DFT results

According to LAK on r²SCAN geometries, an O atom (neighbours Ga at 1.86 Å (which has 4 O), In at 2.16 Å (5 O), Zn at 2.18 Å (4 O), In at 2.18 Å (4 O); 2.62 Å from the defect) at an O vacancy holding one H (charge +1; as H on metal; the missing O was bonded to 2 In and 1 Zn; nearest metals Zn at 1.9 Å, In at 2.1 Å, In at 2.3 Å, Ga at 3.2 Å and Ga at 3.3 Å) in amorphous InGaZnO4 cooled from the melt at 270 K/ps (remark: such values missed their lab check; a learned potential made the glass) has a ¹⁷O quadrupolar coupling constant C_Q of 2.81 MHz and a ηQ of 0.53.